Computed values

1. Au3Ag2Sn [R32], on the lattice of Au3In2Sn: HSEsol+SOC calculated band-gap energy 0.00 eV
2. Be2Se3Zn [#9]: rSCAN (remark: doubtful: it includes the strain energy of another functional's geometry) formation energy per atom -0.90 eV atom⁻¹
3. Fr3SeTe [#174]: DFT (r2SCAN) directionally averaged hole effective mass (harmonic mean) 1.237 m_e
4. AgCl6RbSn [#149]: DSH calculated band-gap energy 5.90 eV
5. Ga2AlAsSb2 [I-4m2]: PET-OMat-S (machine-learned potential) (remark: without LO-TO splitting) highest Γ-point phonon frequency 228 cm-1
6. Ge5Pb3 [#38], +2.25% equibiaxial strain in (010): PET-OMat-S (machine-learned potential) (remark: doubtful: it relaxed to a cell whose proportions differ from the given one's by over 8%; without LO-TO splitting) highest Γ-point phonon frequency 245 cm-1
7. NaLiSrSiO4 [I-4]: B1WC calculated lowest direct bandgap 6.535 eV
8. Ga4TeS3 [P3m1], -0.75% biaxial strain in the (0001) plane: ωB97X calculated lowest direct bandgap 5.191 eV
9. TiV2Ga3 [Cmmm], +2.4% uniaxial strain along [010]: hybrid DFT (HSE06) calculated band-gap energy 0.00 eV
10. C2N2NbTi3 [#99]: PET-OMAD-S (machine-learned potential) bulk modulus K 261 GPa
11. CNbTa [#11]: hybrid DFT (HSE06) V/N 13.8 Å^3/atom
12. SrPbCdO2ICl [Cm]: DFT (r2SCAN) static dielectric constant 14.7